Calculated properties

| crystal | system | method | remark | result |
|---|---|---|---|---|
| wet-etch step in which aqueous HF2⁻ breaks the Ge-O bond of the GeO2 cluster model Ge(OH)3-OGe(OH)3 | with 4 extra explicit water molecules and 1 M etchant, via an associative route | ωB97M-V/SMD//B3LYP-D4 | this method missed its lab check | ΔE‡_elec(gas) contribution to ΔG‡ (25 °C) -130.0 kJ mol⁻¹; continuum solvation term of the activation Gibbs energy ΔG‡ at 25 °C 72.1 kJ mol⁻¹; ΔZPE‡ at 25 °C 16.2 kJ mol⁻¹; thermal enthalpy term in the activation free energy at 25 °C -7.3 kJ mol⁻¹; −TΔS‡ at 25 °C 72.3 kJ mol⁻¹ |
| aqueous-phase reaction of OH⁻ with SiH(SiH3)2-SiH3 (Si cluster model) that breaks the Si-Si bond | with 3 extra explicit water molecules and 1 M etchant, via an associative route | ωB97M-V/SMD//B3LYP-D4 | this method missed its lab check | ΔE‡_elec(gas) contribution to ΔG‡ (25 °C) -84.8 kJ mol⁻¹; ΔZPE‡ at 25 °C 10.7 kJ mol⁻¹; thermal enthalpy term in the activation free energy at 25 °C -0.9 kJ mol⁻¹ |
| aqueous Si–Si hydrolysis of the silicon model cluster SiH(SiH3)2–SiH3 | microsolvated by 2 additional waters, in pure water, direct adduct-free channel | ωB97M-V/SMD//B3LYP-D4 | this method missed its lab check | ΔE‡_elec(gas) contribution to ΔG‡ (25 °C) 172.3 kJ mol⁻¹; continuum solvation term of the activation Gibbs energy ΔG‡ at 25 °C -65.4 kJ mol⁻¹; ΔZPE‡ at 25 °C 1.8 kJ mol⁻¹; thermal enthalpy term in the activation free energy at 25 °C -3.3 kJ mol⁻¹; −TΔS‡ at 25 °C 46.4 kJ mol⁻¹ |
| Si-O hydrolysis step in acidic wet etching of SiO2 (modeled by the Si(OSiH3)2(OH)-OH cluster) with aqueous H3O⁺ | with 3 extra explicit water molecules and 1 M etchant, via an associative route | ωB97M-V/SMD//B3LYP-D4 | this method missed its lab check; probably too high, as the hydronium must stay beside the bond | ΔE‡_elec(gas) contribution to ΔG‡ (25 °C) -35.7 kJ mol⁻¹; continuum solvation term of the activation Gibbs energy ΔG‡ at 25 °C 43.8 kJ mol⁻¹; ΔZPE‡ at 25 °C 8.1 kJ mol⁻¹; thermal enthalpy term in the activation free energy at 25 °C -0.4 kJ mol⁻¹; −TΔS‡ at 25 °C 56.1 kJ mol⁻¹ |